Calculated properties

Si2HCl5 [P21/c] / HLE16 (remark: doubtful) / directionally averaged hole effective mass (harmonic mean) 6.251 m_0
ScGa2AlN4 [I-4] / GGA-PBEsol / directionally averaged hole effective mass (harmonic mean) 2.627 m_0 / G_VRH 74.32 GPa / aggregate Young's modulus Y (VRH) 195.7 GPa / second-order elastic constant C11 236.3 GPa / second-order elastic constant C12 145.4 GPa
C14H4Br6N4 [P-1] / rVV10 (remark: doubtful) / directionally averaged hole effective mass (harmonic mean) 2.110 m_0
Sb2S3 [R-3c], external pressure of 0.5 GPa / GGA-PBEsol (remark: doubtful: it relaxed to a cell whose proportions differ from the given one's by over 8%) / directionally averaged hole effective mass (harmonic mean) 0.234 m_0 / median optical transition energy 2.679 eV
cinnabar-type HgSe [P3221], [11-20], [1-100] shear strain component = +1.2% / r2SCAN+D3(BJ) (remark: doubtful: two programs disagree under rev-vdW-DF2) / directionally averaged hole effective mass (harmonic mean) 1.188 m_0; vs experiment: unstrained HgSe (zinc blende, F-43m): hole mass = 0.78 m_e
Ga2Hf2O7 [C2/m] / r²SCAN / directionally averaged hole effective mass (harmonic mean) 1.754 m_0
C4H5Br3O3 [P-1], external pressure of 6 GPa / HSE06+D3 (remark: doubtful) / directionally averaged hole effective mass (harmonic mean) 2.267 m_0
Ba3Lu2Se6 [I4/mmm] / GGA-PBEsol / directionally averaged hole effective mass (harmonic mean) 0.521 m_0
Cs4ZnCdSb2H2 [Pm] / r²SCAN (remark: doubtful) / directionally averaged hole effective mass (harmonic mean) 0.408 m_0
rhombohedral KNbO3, (11-20) biaxial strain, ε = -1.5% / SCAN+rVV10 (remark: doubtful) / directionally averaged hole effective mass (harmonic mean) 1.514 m_0
Li3NbS2Se2 [Cmm2], (100) biaxial strain, ε = -0.8% / r²SCAN (remark: doubtful) / directionally averaged hole effective mass (harmonic mean) 1.858 m_0
CaGeO3 wollastonite [P-1], +2.4% biaxial strain in the (001) plane, other dimensions held / r²SCAN (remark: doubtful) / directionally averaged hole effective mass (harmonic mean) 6.500 m_0
SnZrO3 [Amm2] / r²SCAN / directionally averaged hole effective mass (harmonic mean) 0.575 m_0 / median optical transition energy 6.588 eV
MgCd3Po4 [P-43m] / r²SCAN / directionally averaged hole effective mass (harmonic mean) 0.081 m_0
Ca2MnO3 [Immm], under uniaxial strain of +3.6% in the [010] direction / r²SCAN (remark: doubtful) / directionally averaged hole effective mass (harmonic mean) 5.067 m_0
Cs2InBiI6 [R3] / GGA-PBEsol (remark: doubtful: the cell's symmetry or starting geometry may have kept it from a lower structure) / directionally averaged hole effective mass (harmonic mean) 0.056 m_0